Within r2SCAN+rVV10, CdIn2Se4 (I-42m, No. 121) (600 K) is found to have a wavenumber below which vibrational modes carry 50% of the heat current of 33 cm-1 and a wavenumber below which vibrational modes carry 90% of the heat current of 66 cm-1. Hf2CN (R-3m) was studied in r2SCAN, where its mean Hf on-site force constant equals 258 N/m, its mean C on-site force constant equals 255 N/m and its mean N on-site force constant equals 186 N/m. RuRh2Ga3 (P4/mmm, No. 123) was studied in r2SCAN, where its intraband plasma frequency Ωp equals 4.8 eV, its root-mean-square Fermi velocity equals 0.68 ×10⁶ m/s, its density of states at the Fermi level for both spins equals 0.26 per eV per atom, its electron–phonon coupling constant λ equals 0.26, its electron–phonon transport coupling constant λtr equals 0.22 and its median phonon energy weighted by α_tr²F(ω)/ω equals 16 meV. rock-salt ZnO (Fm-3m, No. 225) was studied in r2SCAN, where its strongest IR peak position equals 240 cm-1, its integrated intensity of the strongest infrared absorption band equals 1310 km/mol, its summed IR intensity ΣI_IR equals 1310 km/mol and its highest LO frequency of the IR-active modes equals 544 cm-1. As measured, ZnO (wurtzite, P63mc) has a zone-centre LO phonon of 583 cm⁻¹ (E1, bulk sample, Raman spectroscopy). Within r2SCAN and r2SCAN+rVV10, Ag2SiTe2Se (Cmc21, No. 36) (remark: signs depend on the cell's orientation) is found to have an ionic Pockels tensor component r51^ion of 1.49 pm/V, an ionic Pockels tensor component r13^ion of 0.67 pm/V, an ionic Pockels tensor component r23^ion of 1.10 pm/V, an ionic Pockels tensor component r42^ion of 0.92 pm/V and an ionic Pockels tensor component r33^ion of -1.03 pm/V. defect chalcopyrite HgAl2S4 was studied in r2SCAN, where its maximum longitudinal piezoelectric modulus e equals 0.42 C/m2, its largest longitudinal piezoelectric modulus d equals 7.0 pC/N, its maximum shear piezoelectric response d_shear equals 12.4 pC/N, its magnitude of dh equals 0.0 pC/N, its longitudinal g_max equals 75.8 mV m/N and its largest electromechanical coupling k_t² equals 2.3 %. Within r2SCAN+rVV10, chalcopyrite CuAlTe2 is found to have an rms atomic displacement of copper per Cartesian direction at 0 K of 0.052 Å, an rms atomic displacement of aluminum per Cartesian direction at 0 K of 0.054 Å and an rms atomic displacement of tellurium per Cartesian direction at 0 K of 0.039 Å. Within r2SCAN, La4N2S3 (Pnnm, No. 58) is found to have a dNN(La–N) of 2.35 Å and a dNN(La–S) of 2.96 Å.